Within r2SCAN+rVV10, the reaction AsH3(g) → AsH2* + H* (dissociative adsorption; AsH2 goes to the Ga atom and H to the P atom) at two bonded surface atoms (bare Ga and bare P) on clean (110)-oriented GaP surface (lateral cell size 1.25 nm²) is found to have a length of the newly formed As–Ga bond in the product of 2.43 Å and a length of the newly formed H–P bond in the product of 1.42 Å.